Compound; Symmetry; Case; Functional; Remark; Result
monoclinic Cu2CdIn2Se5; Cm; -0.8% biaxial strain in the (001) plane; PBE0; -; calculated minimum direct energy gap 1.234 eV
L12 Pt3Ga; Pm-3m; +6.75% shear strain between [110] and [001]; r2SCAN meta-GGA; -; "electronic DOS in a window of about ±0.2 eV centered on the Fermi energy 0.618 states/eV per atom; avg. Fermi velocity v_F 3.744 10⁵ m/s; strain energy 21.90 meV/atom; shear component of the stress tensor 6.891 GPa"
trigonal HfTiVS6; P3m1; on the lattice of HfTiVSe6; HSE12s; -; magnetic moment 0.1 μB/atom
Ti3TaAl2C2; P-3m1; on the lattice of Hf3TaAl2C2; r2SCAN meta-GGA; -; "mean NN distance 2.394 Å; mean bond length between the Ti site and its 3 nearest neighbours 2.177 Å"
monoclinic WReS2Te2; Cm; at 2 GPa; r2SCAN+D3(BJ); -; "unit cell dimension a 26.72 Å; lattice parameter b 3.245 Å; lattice parameter c 5.851 Å; calculated density 9.215 g cm⁻³; mean NN distance 2.487 Å; distance from tellurium to the closest atom in its first coordination shell 2.636 Å"
monoclinic Sc4BiSe3; P2/c; -; DFT (PBEsol); -; formation energy from the elements -1.4 eV per atom
cubic CuCr5Se8; F-43m; -; r2SCAN meta-GGA; -; "unit cell dimension a 10.49 Å; calculated density 5.503 g cm⁻³; mean NN distance 2.449 Å; distance from chromium to the closest atom in its first coordination shell 2.436 Å; distance from Cr to its farthest first-shell neighbor 2.557 Å"
orthorhombic ordered Ga0.25In0.75N; Imm2; -; SevenNet-l3i5 (machine-learned potential); -; volume 14 Å³/atom
orthorhombic BaLaNSe; Pca2_1; -; MACE-MPA-0 (machine-learned potential); -; lowest zone-center optical phonon frequency (negative if imaginary) 44.26 cm⁻¹
TaS2; R-3m; +2.25% shear strain between [11-20] and [0001]; rev-vdW-DF2; -; calculated energy band gap 0.0 eV
cubic W4PtGaS8; F-43m; -; GFN1-xTB (tight binding); doubtful: the average over energy may be far from the value at the Fermi level itself, and can even change the other way; electronic DOS in a window of about ±0.4 eV centered on the Fermi energy 0.460 states/eV per atom
tetragonal CaRuCuSi2; I-4m2; -1.5% biaxial strain in the (001) plane; HSE06 hybrid DFT; -; calculated energy band gap 0.0 eV
tetragonal ordered In0.8Ga0.2N; I-4m2; -; r2SCAN meta-GGA; -; bulk elastic modulus 148 GPa
Sr2SnH8; C2/m; -1% biaxial strain in the (001) plane; DFT (PBEsol); -; "strain energy 0.838 meV/atom; average in-plane stress (σ_xx + σ_yy)/2 (tensile > 0) -0.640 GPa"
orthorhombic CBr2Se4; Pna2_1; at 1 GPa; r2SCAN+D3(BJ); -; "distance from C to its farthest first-shell neighbor 1.852 Å; volume strain ε_V -6.042 %"
tetragonal SrMg2Ir4Si4; I-42m; -3% uniaxial strain along [100], other dimensions held; PET-MAD-S 1.6 (machine-learned potential); -; "strain energy 12.44 meV/atom; uniaxial stress σ (positive in tension) -7.513 GPa"